adsorbate-free Rh (111) facet, F atom (bonded to 3 Rh of the surface) of adsorbed atomic F, coverage 1.01 per nm²; r2SCAN+rVV10; closest F–Rh contact distance to the surface: 2.21 angstrom; d_max(F–Rh_surf): 2.22 angstrom; height relative to the topmost heavy atom of the surface before adsorption: 1.6 angstrom